Formula	Symmetry	Theory	Remark	Formation energy referenced to the I-42m phases of BaAg2SiSe4 and BaAg2SiS4 [meV atom⁻¹]
Ag2BaS2Se2Si	Fmm2	DFT (r2SCAN)	doubtful: the cell and its end members may not have kept one structure	6.079